r²SCAN+rVV10 predicts that α-quartz SiO2(0001) with 9.7 geminal silanols per nm², after adsorbing 2.8 HF per nm² (1.44 nm² cell) has a mean Bader charge (added H bonded to 1 O) of 0.62 e and a mean H-O bond length (added H bonded to 1 O) of 0.973 Å.
ωB97M-V//r²SCAN+rVV10 predicts that AlCl3 on OH/H-terminated AlN(10-10), one OH per top Al and one H per top N (coverage 1.08 per nm², intact) (remark: not checked against measurements; counts from the monomer, though the vapour can be largely dimers; the surface is metastable, as it has a lower form; a bond of the surface opens) has an adsorption energy (negative if bound) of -2.20 eV.